Simulation summary

## ZrMoN (#129)
DFT-PBEsol results
E_f: -1.26 eV atom⁻¹

## SrCuInS3 (#11)
SevenNet-0 (machine-learned potential) results
E_f: -1.00 eV atom⁻¹

## La4Ti3O12 (R-3)
r2SCAN+rVV10 results
remark: doubtful: it includes the strain energy of another functional's geometry
E_f: -3.76 eV atom⁻¹

## UNi3Pt2 (#44)
DFT (r2SCAN) results
E_f: -0.36 eV atom⁻¹